CNH adsorbed on N/Ti-terminated TiN(100) by rev-vdW-DF2 → smallest bond length between C of the adsorbate and N of the surface 1.40 Å, smallest bond length between C of the adsorbate and Ti of the surface 2.12 Å, smallest bond length between N of the adsorbate and Ti of the surface 2.25 Å, C–N bond length in the adsorbate 1.33 Å, N–H bond length in the adsorbate 1.03 Å